Compound	Symmetry	System	Functional	Remark	Result
a free-standing (100) film of 6 cation layers cut from monoclinic (P21/c) Hf0.5Zr0.5O2	-	Hf and Zr in alternate planes, with 2 × (O replaced by 2 F) on each face per 27 Å² cell	r2SCAN+rVV10	not checked against measurements	E<sub>surf</sub> (mean of both faces, relative to the crystal and free HF and H2O at 0 K) -0.9 J/m2; formation energy relative to bulk monoclinic P21/c and gas-phase HF and H<sub>2</sub>O at 0 K -245.1 meV per cation; energy of the exchange reaction between the bare film and HF, evolving H<sub>2</sub>O, per O replaced by 2 F (negative if exothermic) -2.503 eV; abs(E<sub>vac</sub>(top face) − E<sub>vac</sub>(bottom face)) 0.00 eV; change in ionization potential relative to the bare film (from the bulk VBM, averaged over both surfaces) -0.19 eV
unsupported 6-cation-layer ZrO<sub>2</sub> (110) slab cleaved from the tetragonal P42/nmc phase	-	indexed with a = 3.6 Å, b = 3.6 Å, c = 5.2 Å, 1 × (O → 2 Cl) per 26 Å² surface cell on each side	HSE06 on r2SCAN+rVV10 geometries	not checked against measurements; it may have no barrier to the lower form; only metastable	E<sub>surf</sub> (mean of both faces, relative to the crystal and free HCl and H2O at 0 K) 1.0 J/m2; formation energy relative to bulk monoclinic P21/c and gas-phase HCl and H<sub>2</sub>O at 0 K 379.8 meV per cation; energy of the exchange reaction between the bare film and HCl, evolving H<sub>2</sub>O, per O replaced by 2 Cl (negative if exothermic) -1.239 eV; abs(E<sub>vac</sub>(top face) − E<sub>vac</sub>(bottom face)) 0.02 eV; change in ionization potential relative to the bare film (from the bulk VBM, averaged over both surfaces) 0.91 eV
a free-standing (0001) film of 4 cation layers cut from wurtzite (P63mc) AlN	-	2×2 cell, with 3 × (F⁻ added on the positive face and H⁺ added on the negative face) per 33 Å² cell	LDA on r2SCAN+rVV10 geometries	not checked against measurements	E<sub>surf</sub> (mean of both faces, relative to the crystal and free HF at 0 K) -0.1 J/m2; relative energy (bulk P63mc wurtzite plus free HF at 0 K set to zero) -26.9 meV per cation
unsupported 6-cation-layer HfO<sub>2</sub> (110) slab cleaved from the tetragonal P42/nmc phase	-	planes indexed in a 3.6 × 3.6 × 5.2 Å lattice, strained by -1.5% along both in-plane axes, bare surfaces	LDA on r2SCAN+rVV10 geometries	not checked against measurements; it may have no barrier to the lower form; only metastable	E<sub>surf</sub> (mean of both faces, relative to the equally strained crystal) 2.2 J/m2; energy difference ΔE relative to the undeformed monoclinic (P21/c) bulk crystal 677.5 meV per cation; abs(E<sub>vac</sub>(top face) − E<sub>vac</sub>(bottom face)) 0.00 eV
a free-standing (10-10) film of 12 cation layers cut from α (corundum, R-3c) Al2O3	-	indexed on a 4.8 × 4.8 × 13.0 Å cell, with 9 H2O taken up on each face per 62 Å² cell	r2SCAN+rVV10	this method missed its lab check	E<sub>surf</sub> (mean of both faces, relative to the crystal and free H2O at 0 K) -0.9 J/m2; average adsorption energy E<sub>ads</sub> per H<sub>2</sub>O molecule, referenced to the clean slab (negative if favourable) -1.502 eV
Ni<sub>2</sub>Si	Pnma, No. 62	(101) surface, outer planes as cut: Si/Ni/Ni/Ni at depths of 0.0/0.3/0.6/0.7 Å, axes: 5.0 × 3.7 × 7.0 Å	r2SCAN+rVV10//rev-vdW-DF2	not checked against measurements	E<sub>surf</sub> 2.4 J/m2